First-principles data

Task: estimate the transition-state theory on HSE06-D3(BJ)//r2SCAN+rVV10 with a CCSD(T) cluster correction result for the etch step (*Ge)2(*GeH)Ge(SH) + HBr(g) → (*Ge)2(*GeH)GeBr + H2S(g) (HBr replacing SH) on Ge(100)-(2×1) fully covered by SH–Ge–Ge–H dimers, all oriented the same way within the row (reacting Ge with initial Ge–S 2.27 Å and Ge–Ge 2.45, 2.46, 2.51 Å, 2.27 Å bond cleaved, 1.28 nm² supercell) (remark: r2SCAN+rVV10 missed its lab check on barriers).
Answer: log10 of the rate of crossing the barrier in s⁻¹ (from the gas at 1 Torr, per free site, 25 °C) -7.1, log10 of the rate of crossing the barrier in s⁻¹ (from the gas at 1 Torr, per free site, 250 °C) -3.1, log10 of the rate of crossing the barrier in s⁻¹ (from the gas at 1 Torr, per free site, 600 °C) -1.0, log10 of the rate constant of crossing the barrier in s⁻¹ (from the adsorbed state, 25 °C) -1.5, log10 of the rate constant of crossing the barrier in s⁻¹ (from the adsorbed state, 250 °C) 4.5 and log10 of the rate constant of crossing the barrier in s⁻¹ (from the adsorbed state, 600 °C) 7.6

Q: What does PBEsol on r2SCAN+rVV10 geometries give for an isolated slab with 6 metal-atom layers built from bulk ferroelectric Pca21 ZrO2 in the (001) orientation (polar axis c, 1×2 cell, 2 OH⁻ on the positive face and 2 H⁺ on the negative face, doped with 1 Sn for Zr per 53 Å² cell, dopants in the middle layers) (remark: not checked against measurements; sensitive to the arrangement of H; its sign can depend on which middle layer the dopants took)?
A: The change on doping in the vacuum-level step (polarization's positive face minus polarization's negative face) is 0.12 eV.